{"compound": "MgSn₄Se₅", "space_group": "I4/m, no. 87", "method": "HSE06", "calculated smallest direct gap [eV]": 0.66}
{"compound": "P₂S₃ (diphosphorus trisulfide)", "space_group": "P2/c, no. 13", "method": "HSE06", "calculated band gap [eV]": 2.8}
{"compound": "BNSe", "space_group": "P2₁, no. 4", "method": "r²SCAN+rVV10", "heat of formation [eV per atom]": -0.9}
{"compound": "Te₃S", "space_group": "P3₁21, no. 152", "system": "temperature: 300, bands: hse06, carriers: electrons, doping: 19", "method": "strained cells' levels (r²SCAN, without spin-orbit coupling)", "conduction-band deformation potential [eV]": 2.0}
{"compound": "Y₂Sc₄O₉", "space_group": "P6₃cm, no. 185", "method": "r2SCAN", "atomic volume [Å³/atom]": 13}
{"compound": "CuAlGeSiN4", "space_group": "Pc", "method": "r²SCAN+rVV10", "bulk modulus B_0 [GPa]": 216}
{"compound": "ordered RbAl₃GeSb₁.₅As₀.₅", "space_group": "Pm, no. 6", "method": "HSE06", "calculated smallest direct gap [eV]": 0.52, "calculated band gap including spin-orbit coupling [eV]": 0.28, "mass per unit volume [g/cm^3]": 3.79, "formation energy with respect to competing phases [meV per atom]": 42}
{"compound": "Ca₂Bi₂O₅", "space_group": "P1̄, no. 2", "method": "r2SCAN", "bulk modulus B_0 [GPa]": 48}
{"compound": "Na₄CrSbO₆", "space_group": "C2, no. 5", "method": "derived from displacements and Berry phases for the dielectric response (r²SCAN+U)", "average frequency of the IR-active modes [cm⁻¹]": 236}
{"compound": "Hf₂RhIrBi₂ (101)", "space_group": "P4̄m2, no. 115", "method": "r²SCAN+rVV10", "remark": "may be polar", "surface energy per unit area [J/m²]": 1.9}
{"compound": "Na₄NbO₄", "space_group": "I4̄2m, no. 121", "method": "r2SCAN", "minimum plasma frequency over polarization directions [eV]": 2.51, "principal plasma energy ratio ħω_p,mid/ħω_p,max": 1, "flat-surface absorptance averaged over the solar spectrum [%]": 69, "daylight transmittance at a film thickness of 10 nm [%]": 91, "−ε′/ε″ (633 nm)": 0.10, "optical reflectivity at a wavelength of 633 nm [%]": 24}
{"compound": "K₂In₂BiSb", "space_group": "Cm, no. 8", "method": "r²SCAN+rVV10", "net magnetization [μ_B/atom]": 0.0}